Calculated properties

Crystal & Case & Method & Remark & Interfacial O–Al contact density (O in the film, Al in the electrode) [per nm²] & d$_{min}$(O_film–Al_electrode) [Å] & Mean interfacial bond length between film O and electrode Al [Å] & Interfacial O–Ru contact density (O in the film, Ru in the electrode) [per nm²] & d$_{min}$(O_film–Ru_electrode) [Å] & Mean interfacial bond length between film O and electrode Ru [Å] \\
\hline
shorted capacitor of tetragonal (P42/nmc) Hf0.5Zr0.5O2 (100) between RuAl(110) electrodes & 8 cation planes thick, ordered alloy, clamped to the polar phase's lattice, pseudocubic indices, fourfold axis in the plane along the polar phase's long axis, CsCl-type RuAl strained to fit the film, abrupt single-domain model, at the wider of its two interfaces & r²SCAN+rVV10 & not checked against measurements & 7.6 & 1.80 & 1.84 & 8.8 & 2.11 & 2.25 \\